First-principles data

[r²SCAN] Ba₃AgGa (C2/m, #12): Drude plasma frequency = 1.27 eV, Fermi velocity vF (rms) = 1.86 ×10⁵ m/s, interconnect figure of merit ρλ = 61.4 ×10⁻¹⁶ Ω m², min. plasma freq. = 0.82 eV, Drude plasma energy (maximum over directions) = 1.53 eV, ρ0λ along the best axis = 42.2 ×10⁻¹⁶ Ω m²
[r²SCAN] Mn2Ni3P (R-3m): Drude plasma frequency = 3.30 eV, Fermi velocity vF (rms) = 2.89 ×10⁵ m/s, interconnect figure of merit ρλ = 14.8 ×10⁻¹⁶ Ω m², min. plasma freq. = 2.74 eV, Drude plasma energy (maximum over directions) = 4.19 eV, ρ0λ along the best axis = 10.3 ×10⁻¹⁶ Ω m²
[r²SCAN] Sc₄InBiO (Cmcm, #63): Drude plasma frequency = 2.10 eV, Fermi velocity vF (rms) = 2.70 ×10⁵ m/s, interconnect figure of merit ρλ = 31.6 ×10⁻¹⁶ Ω m², min. plasma freq. = 1.88 eV, Drude plasma energy (maximum over directions) = 2.27 eV, ρ0λ along the best axis = 27.7 ×10⁻¹⁶ Ω m²
[r²SCAN] PtCuAu (I4mm): Drude plasma frequency = 7.07 eV, Fermi velocity vF (rms) = 8.59 ×10⁵ m/s, interconnect figure of merit ρλ = 8.62 ×10⁻¹⁶ Ω m², min. plasma freq. = 6.71 eV, Drude plasma energy (maximum over directions) = 7.25 eV, ρ0λ along the best axis = 7.84 ×10⁻¹⁶ Ω m²